Simulation summary

| compound | space group | system | theory | remark | result |
|---|---|---|---|---|---|
| TaNb | P4/nmm | - | DFT (PBE) | - | DOS within ~0.2 eV of E_F 1.479 states/eV per atom |
| bismuth monoiodide | F-43m | - | LDA (VWN) | doubtful: it includes the strain energy of another functional's geometry | relative energy E_rel vs. the C2/m (form 1) polymorph 886.6 meV per atom |
| Ga5P4As | R3m | - | AM05 | - | E_f -0.39 eV/atom |
| ZnSn2Te3 | P-3m1 | - | DFT (PBE) | doubtful | DOS within ~0.2 eV of E_F 0.214 states/eV per atom |
| NbFeAs2Cl2 | P-6m2 | (0001)-layered antiferromagnetic order | PBE+D3(BJ) | - | DOS within ~0.4 eV of E_F 0.535 states/eV per atom; largest local spin magnetic moment μ_spin 0.344 μ_B; energy difference E − E(FM start) -18.78 meV per Fe atom |
| B4PN3 | P-43m | - | DFT (PBE) | - | total (electronic + ionic) dielectric constant 8.5 |
| InFeTlO3 | Pnma | - | DFT (r2SCAN) | - | net magnetic moment μ 0.00 μB per atom |
| CsKH6SnO6 | R3 | +1% (0001) biaxial strain | GLLB-SC | - | m_e* 0.53 mₑ |
| NbGaSe2Te2 | P-6m2 | - | DFT (r2SCAN) | - | DOS within ~0.2 eV of E_F 1.088 states/eV per atom |
| BiInLi2 | Fm-3m | at p = 2 GPa | DFT (LDA) | - | incompressibility 45 GPa |
| silver fluoride | Pm-3m | +1% (001) biaxial strain | PET-OMat-S (machine-learned potential) | - | lowest Γ-point phonon frequency excluding acoustic modes (imaginary reported as negative) 112.1 cm-1 |
| Cs2InAlCl6 | Fm-3m | - | DFT (PBEsol) | - | volume 29.8 Å³ per atom |